crystal	case	method	remark	IR intensity gain per cell, expressed as a single line of equal peak height [km/mol]
α-cristobalite SiO2(101) with 4.9 single silanols per nm²	gain peak (mostly the O-H stretch of weakly hydrogen-bonded OH bonded to Si; the higher in wavenumber of 2 such) in the infrared difference spectrum (after less before, reacting groups only, field normal to the surface, 20 cm-1 line width) of the step O-H* + HfBr4 → O-HfBr3* + HBr, 1.6 nm² cell	r²SCAN+rVV10	not checked against measurements; the product may have lower forms	90